First-principles data

* bare Co(0001) surface, surface Co atom (bonded to 9 Co, and to 2 C of the adsorbate; 0.1 Å above the adsorbate-free surface's top heavy atom) beside intact adsorbed CoCp2, areal coverage of 1.19 per square nanometer: r2SCAN on r2SCAN+rVV10 geometries (remark: partly dissociated, with a bond stretched by over 18%; at best metastable, as a reacted form is lower) Bader charge of Co (ground state) 0.14 e, Bader charge of Co (with the core hole, counting its charge) 0.02 e, local spin moment of Co (ground state) 1.84 μB, local spin moment of Co (with the core hole) 0.48 μB
* CoSi2(111) (bare, Si-Co-Si termination), surface Co atom (bonded to 7 Si, and to I of the adsorbate; 0.5 Å below the adsorbate-free surface's top heavy atom; one of 3 alike) beside intact adsorbed SiI4, areal coverage of 0.91 per square nanometer: r2SCAN on r2SCAN+rVV10 geometries (remark: at best metastable, as a reacted form is lower) Bader charge of Co (ground state) -0.90 e, Bader charge of Co (with the core hole, counting its charge) -0.63 e